[r2SCAN] underdense amorphous InGaZnO₄ of density 4.75 g/cm³, O atom (bonded to 1 In, 1 Ga and 1 Zn; 3.86 Å from the defect) at interstitial H (charge -1; as H on metal; nearest metals Ga at 1.6 Å, Zn at 2.4 Å, Ga at 3.3 Å, Zn at 3.4 Å and Zn at 3.5 Å) (remark: not checked against measurements; a learned potential made the glass; usually not the lowest form at this charge; without the cell's charged background, about 0.2 eV higher per unit of positive charge; with the core hole its sign may differ): initial-state O 1s core-level shift (CLS) from the mean O binding energy in the defect-free film = -0.15 eV, initial-state ΔBE(O 1s) vs. the same atom without the defect = -0.06 eV